Simulation summary

Task: estimate the r2SCAN-L result for Ti4Rh2Pt2Cu3AgAl4 in I-42m, no. 121 (remark: doubtful: it includes the strain energy of another functional's geometry).
Answer: energy of mixing from Ti2RhPtCu2Al2 and Ti2RhPtAg2Al2 in the P-4m2 structure 7.217 meV/atom